{"compound": "Ni5ZnB2", "space_group": "No. 71", "method": "r2SCAN meta-GGA", "calculated electronic band gap [eV]": 0.00}